Simulation summary

Calculations on the surface reaction CCHCHCHCHCC_ads → CCHCHCCHCC_ads + H_ads on single-crystal Ru(10-15) with r²SCAN+rVV10//rev-vdW-DF2 (remark: the same calculation in rev-vdW-DF2 missed its lab check) yield an activation barrier from the adsorbed reactant of 0.51 eV.
With optB88-vdW//rev-vdW-DF2, we obtain for the reaction SiBr3CH3* → SiBr2CH3* + Br* on Mo(110) (remark: the same calculation in rev-vdW-DF2 missed its lab check; further bonds break past the saddle) an activation barrier from the adsorbed reactant of 0.02 eV and an energy of the transition state relative to the gas-phase reactant of -1.04 eV.
With r²SCAN+rVV10//rev-vdW-DF2, we obtain for the reaction CH3C(CH2)C(CH3)CH3* → dmbd* + H* on Al-terminated RuAl(100) (dmbd: 2,3-dimethylbutadiene) (remark: the same calculation in rev-vdW-DF2 missed its lab check) an activation barrier from the adsorbed reactant of 1.20 eV.
Calculations on the reaction Rh(acac)(CO)2* → Rh(CO)2* + acac* on Al/Rh-terminated RhAl(110) (acac: acetylacetonate) with rev-vdW-DF2 (remark: this method missed its lab check; the barrier may be too low, as DFT didn't follow the whole path) yield an activation barrier from the adsorbed reactant of 0.41 eV and an energy of the transition state relative to the gas-phase reactant of -2.36 eV.
Calculations on the decomposition of adsorbed NH2NH to adsorbed NH2 and NH over the Mo/N-terminated (001) surface of β-Mo2N with optB88-vdW//rev-vdW-DF2 (remark: the same calculation in rev-vdW-DF2 missed its lab check) yield an activation barrier from the adsorbed reactant of 0.54 eV.
Calculations on the reaction cyclo[C(CCH2)CCHCHCH]* → cyclo[CCCHCHCH]* + CH2C* on Ru/Si-terminated CsCl-type RuSi(110) with rev-vdW-DF2 (remark: this method missed its lab check) yield an activation barrier from the adsorbed reactant of 1.66 eV.
With optB88-vdW//rev-vdW-DF2, we obtain for the surface reaction CH3O_ads → HCHO_ads + H_ads on single-crystal Rh(211) (remark: the same calculation in rev-vdW-DF2 missed its lab check) an activation barrier from the adsorbed reactant of 0.74 eV.
Calculations on the reaction Si(CH3)2(N(C(CH3)(NCH3))(CH3))* → Me-amd* + Si(CH3)2* on Ir(111) (Me-amd: N,N'-dimethylacetamidinate) with rev-vdW-DF2 (remark: this method missed its lab check) yield an activation barrier from the adsorbed reactant of 0.30 eV.
Calculations on the surface reaction CH2_ads → CH_ads + H_ads on single-crystal Ni(111) with rev-vdW-DF2 (remark: this method missed its lab check) yield an activation barrier from the adsorbed reactant of 0.29 eV.
With rev-vdW-DF2, we obtain for the reaction SiH2OCH(CH3)2* → CH3CH(CH3)O* + SiH2* on Si-terminated C49-TiSi2(021) (axes a < c < b) (remark: this method missed its lab check) an activation barrier from the adsorbed reactant of 0.24 eV.
Calculations on the reaction SiF* → F* + Si* on Si-terminated TaSi2(10-12) with rev-vdW-DF2 (remark: this method missed its lab check; the surface itself rearranges; the barrier may be too low, as DFT didn't follow the whole path; a much lower path may exist) yield an activation barrier from the adsorbed reactant of 1.20 eV.
Calculations on the reaction Cu(cyclo[CH2CH2CHCHCH2CHCHCH])(hfac)* → Cu(hfac)* + cyclo[CH2CH2CHCHCH2CHCHCH]* on Al-terminated θ-CuAl2(001) (hfac: hexafluoroacetylacetonate) with r²SCAN+rVV10//rev-vdW-DF2 (remark: the same calculation in rev-vdW-DF2 missed its lab check; a pose with a barely broken bond is lower; the saddle has no imaginary mode on a rigid slab; further bonds break past the saddle) yield an activation barrier from the adsorbed reactant of 1.30 eV.
With RPBE//rev-vdW-DF2, we obtain for AlH(CH3)2Cl* → Al(CH3)2Cl* + H* on Al/Co-terminated CoAl(110) (remark: the barrier may be too low, as DFT didn't follow the whole path) an activation barrier from the adsorbed reactant of 0.30 eV.
Calculations on Al–ligand bond cleavage in adsorbed Al(N(CH3)2)3Br yielding surface-bound Al(N(CH3)2)2Br and N(CH3)2 fragments on Al-terminated Al3Ta(110) with rev-vdW-DF2 (remark: this method missed its lab check; the barrier may be too low, as DFT didn't follow the whole path) yield an activation barrier from the adsorbed reactant of 0.28 eV.
Calculations on CH3CHC(CH)CHCHCH* dissociation to CHCHCHCCH* + CH3CH* on CoSi2(111)-Si with optB88-vdW//rev-vdW-DF2 (remark: the same calculation in rev-vdW-DF2 missed its lab check) yield an activation barrier from the adsorbed reactant of 1.00 eV.
Calculations on the reaction H2* → 2 H* on Si-terminated tetragonal MoSi2(112) precovered with 3.2 CH per nm² (in-plane cell area 1.24 nm²) with RPBE//rev-vdW-DF2 (remark: the surface itself rearranges) yield an activation barrier from the adsorbed reactant of 0.66 eV, a reverse activation barrier from the separately adsorbed products of 1.91 eV and an energy of the transition state relative to the gas-phase reactant of 0.68 eV.
Calculations on the reaction Ta(N(CH3)2)2(NH)* → Ta(N(CH3)2)2* + NH* on N-terminated ε-TaN(10-11) with r²SCAN+rVV10//rev-vdW-DF2 (remark: the same calculation in rev-vdW-DF2 missed its lab check; the saddle has no imaginary mode on a rigid slab; the barrier may be too low, as DFT didn't follow the whole path) yield an activation barrier from the adsorbed reactant of 1.36 eV.
Calculations on the reaction Ni(dmap)* → Ni(CH3N(CH3)CH2C(CH3)O)* + H* on Ni-terminated δ-Ni2Si(100) (axes b < a < c) (dmap: 1-dimethylamino-2-propoxide) with optB88-vdW//rev-vdW-DF2 (remark: the same calculation in rev-vdW-DF2 missed its lab check) yield an activation barrier from the adsorbed reactant of 0.89 eV.
With optB88-vdW//rev-vdW-DF2, we obtain for the reaction HCO* → CH* + O* on Al/Sc-terminated Al3Sc(111) (remark: the same calculation in rev-vdW-DF2 missed its lab check) an activation barrier from the adsorbed reactant of 0.17 eV.
With r²SCAN+rVV10//rev-vdW-DF2, we obtain for CH3C(CH3)N(ads) → CH3C(CH2)N(ads) + H(ads) on Si-terminated NiSi2(111) (remark: the same calculation in rev-vdW-DF2 missed its lab check) an activation barrier from the adsorbed reactant of 1.20 eV.
With rev-vdW-DF2, we obtain for Al(C2H5)3I* decomposition to Al(C2H5)2I* + C2H5* on an Al-terminated γ-TiAl(110) slab (remark: this method missed its lab check) an activation barrier from the adsorbed reactant of 0.50 eV.
With RPBE//rev-vdW-DF2, we obtain for bond cleavage in SiBr2CH3* to yield CH3* and SiBr2* on the Si-terminated TiSi(210) slab (bulk cell with b < c < a) an activation barrier from the adsorbed reactant of 1.38 eV.
Calculations on the reaction CH3CCH2* → CH3CCH* + H* on Ni/Si-terminated NiSi(111) with optB88-vdW//rev-vdW-DF2 (remark: the same calculation in rev-vdW-DF2 missed its lab check) yield an activation barrier from the adsorbed reactant of 1.43 eV.
Calculations on the reaction SiClOH* → OH* + SiCl* on Si-terminated tetragonal WSi2(112) with r²SCAN+rVV10//rev-vdW-DF2 (remark: the same calculation in rev-vdW-DF2 missed its lab check) yield an activation barrier from the adsorbed reactant of 0.46 eV.